First-principles data

* N replacing O near the interface of an amorphous HfO2 layer on amorphous InGa3Zn2O8, 1.5 Å deep in the a-InGa3Zn2O8 layer measured from interface 1, bonded to 2 Ga and 1 Hf: HISS (remark: one site in one model; the glass itself may hold the carrier; a nearby site is lower; a lower state of another sort isn't counted; includes a wider rearrangement of the stack; not converged with the cell's size; an unsure charge correction; the same calculation in HSE06 missed its lab check) (+3/+1) charge transition level above the a-InGa3Zn2O8 VBM 3.36 eV